First-principles data

crystal, symmetry, system, theory, remark, result
Zr₄Al, I4/m, -, vdW-DF3-opt1, doubtful: it includes the strain energy of another functional's geometry, formation energy -0.18 eV/atom
Zr₆RhSn, Pm3̄, "Cu-on-Rh substitution, 1/4 substitution", PBEsol, -, density of states within about 0.4 eV of the Fermi level 1.034 states/eV per atom
Mg₂Cd₃S₄Te(112̄0), R3m, 8.3 Å thick layer, PBEsol, -, ionization potential 5.78 eV
Ti₅V₈, R3̄m, "neutral vanadium vacancy (12-fold site), 52-site supercell", PBEsol, -, density of states within about 0.4 eV of the Fermi level 1.460 states/eV per atom
AuAl, P6̄m2, "In-on-Al substitution, with 3.7% indium", PBEsol, -, density of states within about 0.4 eV of the Fermi level 0.302 states/eV per atom
IrCuZnGa(100), I4̄m2, 5.7 Å thick layer, HSE12, -, work function 4.44 eV
Ca₂Rh₃Al, R3̄m, "Zn-on-Al substitution, 1/4 substitution", r2SCAN+SOC, -, density of states within about 0.4 eV of the Fermi level 0.641 states/eV per atom
TiCo(001), Cmcm, 6.0 Å thick layer, PBEsol, -, surface energy 2.50 J/m2
HfMo₃Se₂Te₆, P3m1, "As-on-Te substitution (site 5 of 6), 1/24 substitution", HSE06, -, density of states within about 0.4 eV of the Fermi level 0.187 states/eV per atom
Ti₂Ru₃Ga(101̄0), P3̄m1, 3.7 Å thick layer, r2SCAN, doubtful, density of states within about 0.2 eV of the Fermi level 1.060 states/eV per atom
NiC₂N₂Se₂, C2/m, -, HSEsol, -, magnetic moment 0.29 μB/atom
Hf3Se, Cmcm, -, PET-OMat-S (machine-learned potential), -, lowest optical phonon at the zone centre (negative if imaginary) 68.31 cm⁻¹
SnSi13, I-4m2, "neutral Si vacancy (site 3 of 7), 28-atom cell", HLE16, -, computed gap between filled and empty levels 0.000 eV
TiV₂Ir, Ama2, -, PBEsol, -, bulk modulus 232 GPa
Ti8CN3, P-4m2, "S substituting for N (site 1 of 2), 1 in 6", r2SCAN, -, density of states within about 0.4 eV of the Fermi level 0.507 states/eV per atom
TiNbCSn, P6̄m2, "Pb-on-Sn substitution (next to 6 Nb and 6 Sn), 1/8 substitution", BEEF-vdW, -, density of states within about 0.4 eV of the Fermi level 0.568 states/eV per atom